Q: What does PBEsol give for Na<sub>3</sub>ScO<sub>3</sub> (Pm-3m) (remark: without LO-TO splitting)?
A: The top zone-centre optical mode is 457 1/cm.

Task: estimate the r2SCAN result for ZrBi$_{2}$ZnO$_{6}$ (R3) (remark: without LO-TO splitting).
Answer: top zone-centre optical mode 674 1/cm

Task: estimate the r2SCAN result for AlGaAs$_{2}$ (P2/m) (remark: without LO-TO splitting).
Answer: top zone-centre optical mode 404 1/cm

Task: estimate the LDA result for PdLa$_{3}$Ba (Pm$\bar{3}$m) (remark: without LO-TO splitting).
Answer: top zone-centre optical mode 150 1/cm

Task: estimate the r2SCAN result for TaAg$_{3}$Se$_{2}$Te$_{2}$ (Cmm2) (remark: without LO-TO splitting).
Answer: top zone-centre optical mode 255 1/cm

Q: What does PET-OMAD-S (machine-learned potential) give for Y$_{3}$MgN (Pm$\bar{3}$m) (-1.5% (001) biaxial strain) (remark: without LO-TO splitting)?
A: The top zone-centre optical mode is 387 1/cm.

Task: estimate the SevenNet-l3i5 (machine-learned potential) result for AuZrPO5 (C2/c) (remark: without LO-TO splitting).
Answer: top zone-centre optical mode 1012 1/cm

Task: estimate the r2SCAN result for Rb$_{4}$SeS$_{5}$ (Cm) (remark: without LO-TO splitting).
Answer: top zone-centre optical mode 459 1/cm

Task: estimate the PET-OMAD-S (machine-learned potential) result for CdBeSi$_{2}$As$_{4}$ (I$\bar{4}$) (uniaxial strain ∥ [001]: -2.25%) (remark: without LO-TO splitting).
Answer: top zone-centre optical mode 488 1/cm

Task: estimate the HSE06 result for Be$_{3}$HgSe$_{4}$ (P$\bar{4}$3m) (remark: without LO-TO splitting).
Answer: top zone-centre optical mode 522 1/cm

Q: What does r2SCAN give for Si2Ge3C (Cm) (remark: without LO-TO splitting)?
A: The top zone-centre optical mode is 721 1/cm.

Q: What does HSE03 give for InSr$_{3}$O (Pm$\bar{3}$m) (-2% (001) biaxial strain) (remark: without LO-TO splitting)?
A: The top zone-centre optical mode is 243 1/cm.